DFT results

Ta3Ru in Immm was studied in optB86b-vdW, where its mean density of states in a window of roughly ±0.2 eV centred on E_F equals 0.564 states/eV per atom and its average electron speed at the Fermi level equals 4.998 10⁵ m/s. Within PET-OMat-S (machine-learned potential), NiCoLaP2 in I-4m2, No. 119 is found to have an average volume per atom of 16.1 Å³ per atom. HfTiS3Se in Cm was studied in r2SCAN+D3(BJ), where its ρ equals 5.167 g/cm³, its average distance from each atom to its closest neighbor equals 2.500 Å, its cell parameter a equals 6.162 Å, its length of lattice vector b equals 3.558 Å, its c-axis lattice parameter equals 11.77 Å and its cell angle beta (conventional cell) equals 90.00 °. Within DFT-PBEsol, Ca3SSe2 in P-3m1 (at 2 GPa) is found to have an average volume per atom of 23.5 Å³ per atom.